DFT results

Crystal, Symmetry, Case, Method, Remark, Result
orthorhombic Pd3Ge(0 1 0) surface, Pnma, 3.9 Å thick layer, HISS, -, work function 4.5 eV
triclinic SnHgS2(1 0 0) surface, P-1, 11.2 Å thick layer, SevenNet-0 (machine-learned potential), doubtful, surface energy γ 0.1 J/m^2
TmPd2Sn, Fm-3m, "(110) surface, 4.7 Å film", PBEsol, -, spin polarization near E_F -78.28 %; largest local magnetic moment (spin contribution) 1.286 μ_B
orthorhombic Cu7Zn2Ga2(0 1 0) surface, Imm2, 10.8 Å thick layer, HSE06, -, calculated bandgap 0.0 eV